First-principles data

Formula	Symmetry	Case	Functional	ΔHf [eV/atom]
Li4O	Pmmn, #59	-	r2SCAN	-1.18
BaFeN2	Cmce, #64	-	r2SCAN	-0.58
La4NiAu3	Pmm2, #25	-	r2SCAN	-0.72
SrCuSb2O5	P1	-	r2SCAN	-1.62
AuCAs	Pm, #6	-	r²SCAN+rVV10	0.03
K8SrCaW4ReO20(AsO4)	R3, #146	-	HSE06	-2.18
SnGe2Si	P-3	-	r2SCAN	0.07
Bi2CoSnO6	P21	-	r²SCAN+U+rVV10	-1.50
Zn3InN3	P-4m2, #115	-	r2SCAN	-0.04
CaCu5-type GdFe5	P6/mmm	-	r2SCAN	0.00
W2CoB2	P4/mbm, #127	-	r2SCAN	-0.32
GeTeSe4	P21/c	-	r²SCAN+rVV10	-0.14
Au2Bi	Fd-3m, #227	spin-unpolarized	r2SCAN	0.02
FeCuC	C2/m, #12	-	r2SCAN	0.10
Pt2Se	Pm, #6	-	r²SCAN+rVV10	-0.19
HfZrSnO5	Pnma, #62	-	r²SCAN+rVV10	-3.17
InVO4	Pmc21	no spin	r2SCAN	-2.05
Sc2Re	P-3m1, #164	-	r2SCAN	-0.14
Zr2W3B3	P2_1/m, #11	-	r2SCAN	-0.55
Ti3NbP5	Pmmn	-	r²SCAN+rVV10	-1.06
SrV3NSe4	Pmmn	-	r²SCAN+rVV10	-1.32
Nb2NiAl3	P63/mmc	-	r2SCAN	-0.58
GeIr2O6	P-42_1m, #113	-	r2SCAN	-1.23
Zr2SiO6	P2/c, #13	-	r2SCAN	-3.49
MoSi3	Pmma	-	r2SCAN	-0.26
chalcopyrite BeSiP2	-	-	LAK	-0.45
Ni2SnO5	C2/m, #12	-	r²SCAN+U+rVV10	-1.10
Hf3V7MnAl	P3m1, #156	-	r2SCAN	-0.02
BaNi2TiO6	P1	-	r²SCAN+U	-2.13
HfSn3O5	Pcca, #54	-	r²SCAN+rVV10	-2.19
GeCF	P-3m1, #164	-	r²SCAN+rVV10	-0.72
ordered Mg0.5Zn2.5Ir	Pmm2, #25	-	r2SCAN	-0.16